Calculated properties

Ba4CuO5 [Cmcm] / r2SCAN / density: 5.94 g/cm³ / energy above competing phases: 17 meV/atom / cohesive energy: 5.03 eV/atom
Ta₃GeC [Pnma] / r2SCAN / density: 13.81 g/cm³ / energy above competing phases: 197 meV/atom / cohesive energy: 7.44 eV/atom / states at Fermi level: 0.46 per eV per atom
Tl2O3 [Fddd] / r2SCAN / density: 9.53 g/cm³ / energy above competing phases: 148 meV/atom / cohesive energy: 3.17 eV/atom [measured: Tl2O3 (Ia-3): cohesive energy = 3.12 eV per atom (heats of formation); Tl2O3 (amorphous): density = 9.65 g/cm³ (294 K)]
Ti2TaO6 [C2/m] / r2SCAN+U / density: 6.42 g/cm³ / energy above competing phases: 47 meV/atom
lithium monosilicide [I4₁/amd] / r2SCAN / density: 2.08 g/cm³ / energy above competing phases: 81 meV/atom / cohesive energy: 3.25 eV/atom / states at Fermi level: 0.20 per eV per atom [measured: LiSi (I41/a): density = 1.852 g/cm³]
calcium manganese copper silicide Ca₂MnCuSi₂ [P-4m2] / r2SCAN / density: 3.52 g/cm³ / energy above competing phases: 17 meV/atom / cohesive energy: 3.90 eV/atom / states at Fermi level: 0.27 per eV per atom
CuPO₃ [I-4m2] / PBE / density: 1.95 g/cm³ / cohesive energy: 4.82 eV/atom
platinum tin telluride PtSnTe [Pca2₁] / r2SCAN+rVV10 / density: 10.59 g/cm³ / energy above competing phases: -100 meV/atom / cohesive energy: 4.61 eV/atom
Li-Hf-Pt-Al compound LiHfPtAl [F-43m] / PBE / density: 10.69 g/cm³ / energy above competing phases: -97 meV/atom / cohesive energy: 5.11 eV/atom
strontium chromite [P4/mmm] / r2SCAN+U / density: 5.59 g/cm³
potassium chromite [R-3m] / PBE / density: 4.17 g/cm³ / energy above competing phases: 26 meV/atom / cohesive energy: 4.57 eV/atom
Nb-Mn-Co-Al compound NbMn₂Co₄Al [P4/mmm] / r2SCAN / density: 7.82 g/cm³ / cohesive energy: 4.72 eV/atom / states at Fermi level: 0.247 per eV per atom